DFT results

crystal & case & theory & remark & Ga 1s binding energy shift in the initial-state approximation, relative to the Ga mean in the pristine film [eV] & Ga 1s binding energy shift in the initial-state approximation, relative to the same atom without the defect [eV] \\
\hline
Ga2O3 in the amorphous phase & Ga atom (bonded to 5 O; 3.73 Å from the defect) at interstitial H (charge +1; as a hydroxyl; nearest metals Ga at 2.3 Å, Ga at 2.6 Å, Ga at 2.7 Å, Ga at 2.7 Å and Ga at 2.9 Å) & r2SCAN & not checked against measurements; a learned potential made the glass; without the cell's charged background, about 0.2 eV higher per unit of positive charge; with the core hole its sign may differ & -0.07 & 0.10 \\